DFT results

gas-phase protolysis MoHCp(CO)3 + HCOOH → MoH(HCOO)(CO)3 + CpH by transition-state theory with Eckart tunneling on ωB97M-V//ωB97X-D3(BJ) (remark: this method missed its lab check on rates) -> log10 of the ratio of reaction rate to collision rate at 100 °C in the high-pressure limit -30.2, log10 of the ratio of reaction rate to collision rate at 200 °C in the high-pressure limit -25.1, log10 of the ratio of reaction rate to collision rate at 300 °C in the high-pressure limit -21.7, log10 of the ratio of reaction rate to collision rate at 400 °C in the high-pressure limit -19.3
gas-phase protolysis MoHCp(CO)3 + CH3OH → MoH(CH3O)(CO)3 + CpH by transition-state theory with Eckart tunneling on ωB97M-V//ωB97X-D3(BJ) (ωB97X-V for some structures) (remark: this method missed its lab check on rates) -> log10 of the ratio of reaction rate to collision rate at 100 °C in the high-pressure limit -27.3, log10 of the ratio of reaction rate to collision rate at 200 °C in the high-pressure limit -22.6, log10 of the ratio of reaction rate to collision rate at 300 °C in the high-pressure limit -19.5, log10 of the ratio of reaction rate to collision rate at 400 °C in the high-pressure limit -17.3
gas-phase oxidative addition of CH3CH2I to Pt(CH3)2(CO)2 to form Pt(C2H5)(CH3)2I(CO)2 by transition-state theory with Eckart tunneling on ωB97M-V//ωB97X-D3(BJ) (remark: this method missed its lab check on rates; may be far slower at low pressure; backside and radical paths weren't searched) -> log10 of the ratio of reaction rate to collision rate at 100 °C in the high-pressure limit -34.0, log10 of the ratio of reaction rate to collision rate at 200 °C in the high-pressure limit -28.1, log10 of the ratio of reaction rate to collision rate at 300 °C in the high-pressure limit -24.1, log10 of the ratio of reaction rate to collision rate at 400 °C in the high-pressure limit -21.4
gas-phase protolysis Ru(Me-amd)2(CO)2 + HCOOH → Ru(Me-amd)(HCOO)(CO)2 + HMe-amd, HMe-amd: N,N'-dimethylacetamidine, Me-amd: N,N'-dimethylacetamidinate by transition-state theory with Eckart tunneling on ωB97M-V//ωB97X-D3(BJ) (remark: this method missed its lab check on rates) -> log10 of the ratio of reaction rate to collision rate at 100 °C in the high-pressure limit -8.1, log10 of the ratio of reaction rate to collision rate at 200 °C in the high-pressure limit -7.7, log10 of the ratio of reaction rate to collision rate at 300 °C in the high-pressure limit -7.4, log10 of the ratio of reaction rate to collision rate at 400 °C in the high-pressure limit -7.1
gas-phase conversion of ZrF4 to Zr(SiHCl2)F3 via silylation by SiH2Cl2 with release of HF by transition-state theory with Eckart tunneling on ωB97M-V//ωB97X-D3(BJ) (remark: not checked against measurements) -> log10 of the ratio of reaction rate to collision rate at 100 °C in the high-pressure limit -32.9, log10 of the ratio of reaction rate to collision rate at 200 °C in the high-pressure limit -26.9, log10 of the ratio of reaction rate to collision rate at 300 °C in the high-pressure limit -23.0, log10 of the ratio of reaction rate to collision rate at 400 °C in the high-pressure limit -20.2
the gas-phase protolysis ReF6 + CH3OH → Re(CH3O)F5 + HF by transition-state theory with Eckart tunneling on ωB97M-V//ωB97X-D3(BJ) (remark: this method missed its lab check on rates; strong spin-orbit coupling is left out) -> log10 of the ratio of reaction rate to collision rate at 100 °C in the high-pressure limit -10.3, log10 of the ratio of reaction rate to collision rate at 200 °C in the high-pressure limit -9.2, log10 of the ratio of reaction rate to collision rate at 300 °C in the high-pressure limit -8.5, log10 of the ratio of reaction rate to collision rate at 400 °C in the high-pressure limit -8.0
the gas-phase silylation MoCp2Cl2 + SiH4 → Mo(SiH3)CpCl2 + CpH by transition-state theory with Eckart tunneling on ωB97M-V//ωB97X-D3(BJ) (remark: not checked against measurements; needs a change of spin, so may be far slower; another path, which needs no crossing of spins, may set the rate) -> log10 of the fraction of collisions that react via the triplet pathway at 100 °C in the high-pressure limit -30.5, log10 of the fraction of collisions that react via the triplet pathway at 200 °C in the high-pressure limit -24.8, log10 of the fraction of collisions that react via the triplet pathway at 300 °C in the high-pressure limit -21.1, log10 of the fraction of collisions that react via the triplet pathway at 400 °C in the high-pressure limit -18.4
gas-phase ligand exchange AlH(CH3)2 + (CH3)2NNH2 → AlH(CH3N(CH3)NH)(CH3) + CH4 by transition-state theory with Eckart tunneling on ωB97M-V//ωB97X-D3(BJ) (remark: this method missed its lab check on rates) -> log10 of the ratio of reaction rate to collision rate at 100 °C in the high-pressure limit -7.9, log10 of the ratio of reaction rate to collision rate at 200 °C in the high-pressure limit -7.6, log10 of the ratio of reaction rate to collision rate at 300 °C in the high-pressure limit -7.4, log10 of the ratio of reaction rate to collision rate at 400 °C in the high-pressure limit -7.2
gas-phase insertion Si(CH3)3(N(CH3)2) + SiHCl → CH3N(CH3)Si(CH3)2SiHClCH3 by transition-state theory with Eckart tunneling on ωB97M-V//ωB97X-D3(BJ) (remark: this method missed its lab check on rates; may be far slower at low pressure) -> log10 of the ratio of reaction rate to collision rate at 100 °C in the high-pressure limit -14.5, log10 of the ratio of reaction rate to collision rate at 200 °C in the high-pressure limit -12.9, log10 of the ratio of reaction rate to collision rate at 300 °C in the high-pressure limit -11.8, log10 of the ratio of reaction rate to collision rate at 400 °C in the high-pressure limit -11.0
the gas-phase ligand exchange Hf(N(CH3)2)3Cp + Si2H6 → HfH(N(CH3)2)2Cp + CH3N(CH3)SiH2SiH3 by transition-state theory with Eckart tunneling on ωB97M-V//ωB97X-D3(BJ) (remark: not checked against measurements) -> log10 of the ratio of reaction rate to collision rate at 100 °C in the high-pressure limit -10.8, log10 of the ratio of reaction rate to collision rate at 200 °C in the high-pressure limit -10.0, log10 of the ratio of reaction rate to collision rate at 300 °C in the high-pressure limit -9.4, log10 of the ratio of reaction rate to collision rate at 400 °C in the high-pressure limit -9.0
vapour-phase ligand metathesis SiH(N(CH3)2)3 + AlCl3 → SiCl(N(CH3)2)3 + AlHCl2 by transition-state theory with Eckart tunneling on ωB97M-V//ωB97X-D3(BJ) (remark: not checked against measurements; the pair may be trapped as a complex) -> log10 of the ratio of reaction rate to collision rate at 100 °C in the high-pressure limit -9.3, log10 of the ratio of reaction rate to collision rate at 200 °C in the high-pressure limit -8.7, log10 of the ratio of reaction rate to collision rate at 300 °C in the high-pressure limit -8.3, log10 of the ratio of reaction rate to collision rate at 400 °C in the high-pressure limit -8.0
gas-phase ligand exchange AlH(CH3CH(CH3)O)(CH3) + SiH4 → AlH2(CH3CH(CH3)O) + SiH3CH3 by transition-state theory with Eckart tunneling on ωB97M-V//ωB97X-D3(BJ) (remark: not checked against measurements) -> log10 of the ratio of reaction rate to collision rate at 100 °C in the high-pressure limit -20.8, log10 of the ratio of reaction rate to collision rate at 200 °C in the high-pressure limit -17.5, log10 of the ratio of reaction rate to collision rate at 300 °C in the high-pressure limit -15.3, log10 of the ratio of reaction rate to collision rate at 400 °C in the high-pressure limit -13.7